Cd3Hg2S4Te (Imm2, No. 44), -1.5% biaxial strain in the (100) plane | r2SCAN meta-GGA | energy relative to the unstrained cell 3.033 meV/atom | mean in-plane stress, positive in tension -1.176 GPa
Cs2HgGeSe4 (I-42m, No. 121), -3.6% uniaxial strain along [110] | PET-OMAD-S (machine-learned potential) | energy relative to the unstrained cell 2.014 meV/atom | uniaxial stress, positive in tension -0.632 GPa